First-principles data

- thermal ALD of Al3Ta on Al-terminated Al3Ta(110) from TaCp(CO)4, then Al(CH3)3, then H2, doses: 10 Pa for 2 s then 100 Pa for 10 s then 100 Pa for 10 s, with 5 s purges: a mean-field microkinetic model on optB88-vdW//rev-vdW-DF2 (worse than guessing on published processes) (remark: this model missed its lab check; the model has no sink for the precursor's carbon, so any that stays limits growth; no growth of Al3Ta, with solid TaC favoured; that may be false, as this functional puts deposition too far uphill) net GPC (Al, 100 °C) 0.00 atoms/nm², net GPC (Ta, 100 °C) 0.00 atoms/nm², net GPC (Al, 200 °C) 0.00 atoms/nm², net GPC (Ta, 200 °C) 0.00 atoms/nm², net GPC (Al, 300 °C) 0.00 atoms/nm², net GPC (Ta, 300 °C) 0.00 atoms/nm²
- thermal ALD of RuAl on Al-terminated RuAl(100) from Ru(acac)3, then Al(CH3)3, then H2, doses: 10 Pa for 2 s then 100 Pa for 10 s then 100 Pa for 10 s, with 5 s purges, acac: acetylacetonate: a mean-field microkinetic model on optB88-vdW//rev-vdW-DF2 (worse than guessing on published processes) (remark: this model missed its lab check; the model has no sink for the precursor's carbon, so any that stays limits growth; saturation is unsure, as dense layers rebuild the surface; the cycles deposit an excess of the co-reactant's metal, with solid Al2O3 favoured; the co-reactant alone keeps depositing its own metal) net GPC (Al, 400 °C) 2.8 atoms/nm², net GPC (Ru, 400 °C) 0.00 atoms/nm²
- thermal ALD of CoAl on Al/Co-terminated CoAl(110) from Co(CO)3(NO), then AlH(CH3)2, doses: 10 Pa for 2 s then 100 Pa for 10 s, with 5 s purges: a mean-field microkinetic model on RPBE//rev-vdW-DF2 (worse than guessing on published processes) (remark: this model missed its lab check; growth from the precursor alone may be false; the model has no sink for the precursor's carbon, so any that stays limits growth; saturation is unsure, as dense layers rebuild the surface; no growth of CoAl, with solid C favoured; that may be false, as this functional puts deposition too far uphill; not yet steady) net GPC (Al, 100 °C) 0.00 atoms/nm², net GPC (Co, 100 °C) 0.061 atoms/nm², net GPC (Al, 200 °C) 0.00 atoms/nm², net GPC (Co, 200 °C) 0.051 atoms/nm²
- thermal atomic layer deposition of Al3Ti from TiI4, followed by Al(CH3)2Cl and then H2, on the Al-terminated Al3Ti(110) surface, doses: 10 Pa for 2 s then 100 Pa for 10 s then 100 Pa for 10 s, with 5 s purges: a mean-field microkinetic model on RPBE//rev-vdW-DF2 (worse than guessing on published processes) (remark: this model missed its lab check; saturation is unsure, as dense layers rebuild the surface; no growth of Al3Ti; that may be false, as this functional puts deposition too far uphill) net GPC (Al, 100 °C) -0.016 atoms/nm², net GPC (Ti, 100 °C) -0.0054 atoms/nm²
- thermal ALD recipe for RhAl that doses [RhCl(PF3)2]2 first, Al(CH3)2Cl second and H2 last onto (110)-oriented, Al/Rh-terminated RhAl, doses: 10 Pa for 2 s then 100 Pa for 10 s then 100 Pa for 10 s, with 5 s purges: a mean-field microkinetic model on RPBE//rev-vdW-DF2 (worse than guessing on published processes) (remark: this model missed its lab check; growth from the precursor alone may be false; unlimited, CVD-like growth from an endless supply of gas; the amount may depend on the film's assumed reach) net GPC (Al, 400 °C) 39 atoms/nm², net GPC (Rh, 400 °C) 39 atoms/nm²
- thermal ALD of Al3Sc on Al/Sc-terminated Al3Sc(111) from Sc(Me-amd)Cp2, then Al(CH3CH(CH2)CH3)3, doses: 10 Pa for 2 s then 100 Pa for 10 s, with 5 s purges, Me-amd: N,N'-dimethylacetamidinate: a mean-field microkinetic model on rev-vdW-DF2 (worse than guessing on published processes) (remark: this model missed its lab check; the model has no sink for the precursor's carbon, so any that stays limits growth; no growth of Al3Sc, with solid AlN favoured; that may be false, as this functional puts deposition too far uphill; not yet steady) net GPC (Al, 100 °C) 0.14 atoms/nm², net GPC (Sc, 100 °C) 0.00 atoms/nm²
- thermal ALD of TiAl on Al-terminated γ-TiAl(110) from Ti(CH3CH(CH3)O)4, then Al(CH3CH(CH2)CH3)3, doses: 10 Pa for 2 s then 100 Pa for 10 s, with 5 s purges: a mean-field microkinetic model on optB88-vdW//rev-vdW-DF2 (worse than guessing on published processes) (remark: this model missed its lab check; the model has no sink for the precursor's carbon, so any that stays limits growth; saturation is unsure, as dense layers rebuild the surface; no growth of TiAl, with solid Al2O3 favoured; that may be false, as this functional puts deposition too far uphill; the co-reactant alone keeps depositing its own metal) net GPC (Al, 200 °C) 0.00 atoms/nm², net GPC (Ti, 200 °C) 0.00 atoms/nm²